DFT results

| Formula | Symmetry | Case | Method | WF [eV] | expt. |
|---|---|---|---|---|---|
| NbN | I41md | (001) surface, ending in Nb over N | DFT (r2SCAN) | 5.22 | NbN (phase not stated): work function 3.92 eV |